Simulation summary

Q: What does r2SCAN+rVV10 give for Al₀.₆₉Ge₀.₁₄Si₀.₀₉B₀.₀₈O₁.₆₁₅ glass (remark: a learned potential made the glass)?
A: The vibrational specific heat (harmonic, T = 100 K) is 0.224 J/g·K, the vibrational specific heat (harmonic, T = 150 K) is 0.379 J/g·K, the vibrational specific heat (harmonic, T = 200 K) is 0.514 J/g·K, the vibrational specific heat (harmonic, T = 250 K) is 0.626 J/g·K, the vibrational specific heat (harmonic, T = 300 K) is 0.716 J/g·K and the vibrational specific heat (harmonic, T = 400 K) is 0.843 J/g·K.

Task: estimate the r²SCAN result for B₁₃Fe₆₇Nb₂₀ glass (remark: a learned potential made the glass).
Answer: vibrational specific heat (harmonic, T = 500 K) 0.418 J/g·K and vibrational specific heat (harmonic, T = 600 K) 0.423 J/g·K